First-principles data

ordered In0.6Ga0.4As(1 0 0) (Imm2) (4.2 Å thin film) was studied in DFT-r2SCAN, where its conduction band minimum below the vacuum level equals 3.6 eV.

HfGeSi4N8 (Pm) was studied in MACE-MPA-0 (machine-learned potential), where its E_form equals -1.0 eV atom⁻¹.

A neutral Zr interstitial in niobium zirconium oxide (NbZrO4) (P-4m2) (24-atom supercell) was studied in DFT-PBEsol (remark: doubtful), where its DOS within ~0.4 eV of EF equals 0.421 states/eV per atom.

A sheet of Ga4N3Cl3 (Cm) (1 layer) was studied in PBE+D3(BJ), where its cleaving energy equals 0.2 J m⁻².

Sn3PbSeS3 (P4/mmm) was studied in DFT-r2SCAN, where its Hill shear modulus equals 31.51 GPa, its Young's modulus E in the Hill approximation equals 79.95 GPa, its isotropic Poisson ratio (VRH) equals 0.269, its polycrystalline longitudinal elastic wave velocity vl equals 4.094 km s⁻¹, its transverse wave speed cT in a polycrystalline solid equals 2.302 km s⁻¹ and its Debye temperature (elastic) equals 258.1 K.

Ba4HfZrSn2O12 (I4/mmm) was studied in PBE0, where its theoretical energy gap equals 4.2 eV.

Ga2AlPAs2(0 1 0) (Imm2) (18.0 Å thin film) was studied in DFT (LDA), where its ionization energy equals 5.2 eV.

Within DFT-PBE, GaAlBAs3 (C2221) is found to have an a-axis length of 5.498 Å, a lattice constant b of 16.12 Å and a c lattice constant of 5.415 Å.

silver indium chloride (AgInCl4) (C2/m) was studied in DFT-HSE06, where its theoretical energy gap equals 3.2 eV.

A Zr atom occupying a Hf lattice site in ordered Hf0.5Ti0.5N (P4/mmm) (1 of 8 replaced) was studied in vdW-DF-cx, where its DOS within ~0.4 eV of EF equals 0.384 states/eV per atom.

tantalum niobium titanium nitride (TaNbTiN3) (P-6m2) was studied in DFT-PBE, where its DOS within ~0.4 eV of EF equals 0.361 states/eV per atom.

orthorhombic lanthanum tantalate(0 1 0) (15.0 Å thin film) was studied in MACE-MPA-0 (machine-learned potential), where its γ_surf equals 0.7 J m⁻².

Within optB88-vdW, a C atom occupying a N lattice site (site 1 of 3) in ordered W0.8Mo0.2N (P-6m2) (1 of 20 replaced) (remark: doubtful: the cells may differ in a second way, such as a distortion that only some of them made, so their differences needn't come from the stated change) is found to have a DOS within ~0.4 eV of EF of 0.514 states/eV per atom.

The (010) surface of SnSiO4 (Cmmm) (6.5 Å film) was studied in DFT-PBE, where its conduction band minimum below the vacuum level equals 5.9 eV.

ordered Na0.5Li1.5S (Fd-3m) was studied in RPBE, where its theoretical max. energy gap near EF equals 3.580 eV and its theoretical highest occupied to lowest unoccupied eigenvalue gap equals 3.580 eV.

The (010) surface of WMo (Cmmm) (11.1 Å film) was studied in DFT-PBEsol, where its DOS within ~0.2 eV of EF equals 0.729 states/eV per atom.

Within DFT-PBEsol, a (111) surface slab of Fe-Ni compound Fe3Ni (roughly 8 angstroms thick) is found to have a net magnetic moment μ of 2.0 μB/atom.

Within DFT-r2SCAN, HgZn5S4Se2 (Cm) is found to have a volume of 22 A^3/atom.

ScBiO2Te (Fmm2) (under -2% of biaxial strain in the (110) plane (on the ordered crystal's own axes)) was studied in DFT-PBEsol, where its a-axis length equals 5.287 Å, its lattice constant b equals 5.457 Å and its c lattice constant equals 12.01 Å.

Within PW91, the (1 0 0) surface plane of In-Al compound In6Al (C2/m) (11.7 Å thin film) is found to have a DOS within ~0.2 eV of EF of 0.504 states/eV per atom.

Within DFT-r2SCAN, ordered In0.8Ga0.2Bi(1 0 0) (I-4m2) (9.6 Å thin film) (remark: doubtful: it includes the strain energy of another functional's geometry) is found to have a γ_surf of 0.3 J m⁻².

Within DFT-PBE, the (1 0 0) surface plane of Nb-Mo compound NbMo (Cmmm) (8.1 Å thin film) is found to have a DOS within ~0.2 eV of EF of 1.131 states/eV per atom.

A neutral Pt vacancy in fluorite-type PtSn2 (Fm-3m) (24-atom cell) was studied in DFT-PBEsol (remark: doubtful), where its DOS within ~0.4 eV of EF equals 0.391 states/eV per atom.

Within DFT-PBEsol, a Bi atom occupying a Nb lattice site (next to 2 C and 4 N) in Hf2Nb2CN3 (Pm) (1 of 8 replaced) is found to have a DOS within ~0.4 eV of EF of 0.266 states/eV per atom.